First-principles data

[DFT-LDA] Mo3SnTe8 (space group Pm, No. 6), two-dimensional crystal, 2 layers (remark: doubtful): work function = 4.78 eV
[DFT-LDA] Mn2GaSi(100) slab (space group Pmn21, No. 31), 3.8 Å film: work function = 4.62 eV
[r2SCAN meta-GGA] TiTaAl4(100) slab (space group P2/m, No. 10), 12.1 Å film: work function = 4.15 eV
[DFT-LDA] copper(001) slab, 10.9 Å film: work function = 4.93 eV [measured: work function 4.6 eV (single crystal, (001) face)]